Simulation summary

With r²SCAN+D4, we obtain for LiB<sub>2</sub>C<sub>2</sub> [R-3m] a magnetization M of 0.00 Bohr magnetons per atom.